Computed values

Crystal; Space group; System; Theory; Remark; Magnetization M [μB per atom]
RbTiSe2; C2/c, #15; -; Hartree-Fock; -; 0.25
NbMnGaC; P-6m2; on the lattice of VMnGaC; DFT-r2SCAN; -; 0.66
MnTiF6; Fm-3m, #225; biaxially strained by -0.5% in the (111) plane; DD-r2SCANH; -; 0.62
C12H24MnN6O2S4; P2_1/c, #14; -; optB88-vdW+U; -; 0.10
ScMn2In4; I4/mmm, #139; -; MS-B86bl; -; 0.96
Fe8Al2Si; C2/m, #12; FM state; rMS-RPBEl; -; 1.41
Cr3Au5; Cmmm, #65; -; GAM; not the ground state; 1.64
U3O8; Cmmm, #65; relaxed from Cmmm; PBEsol+U+SOC; doubtful: the cells may be in different spin or electronic states, so their differences needn't come from the stated change; 0.11
K2CoF6; Fm-3m, #225; -; DFT-r2SCAN; -; 0.56
AmAs; R-3m, #166; -; DFT (LDA); not the ground state; 0.00
NbFe2Ni5; I4/mmm; -; rev-vdW-DF2; -; 0.77
Co4Ni3Ir; P2/m, #10; -; PBEsol+SOC; -; 1.09